crystal	system	method	perpendicular kinetic energy E⊥ of F at 5.97 fs [eV]	perpendicular kinetic energy E⊥ of F at 13.07 fs [eV]	perpendicular kinetic energy E⊥ of F at 22.09 fs [eV]	perpendicular kinetic energy E⊥ of F at 33.62 fs [eV]	perpendicular kinetic energy E⊥ of F at 47.55 fs [eV]	perpendicular kinetic energy E⊥ of F at 63.38 fs [eV]
α-quartz SiO2(0001) with 9.7 F per nm²	recoil ejection of F from the surface, outermost F atom with 1 F-Si bond to the surface, 8.681 eV recoil along the outward surface normal, 1.44 nm² cell, 0 K, single trajectory	r2SCAN molecular dynamics	6.77	4.28	2.43	1.46	1.02	0.80